Computed values

r2SCAN+D4 gives a freestanding sheet of BiSbTe$_3$ in C2/m, No. 12 (layer count 2) an ionization potential of 4.91 eV.

PBE+rVV10L predicts that a freestanding sheet of 2H-Te$_2$W (layer count 3) has an ionization potential of 4.66 eV.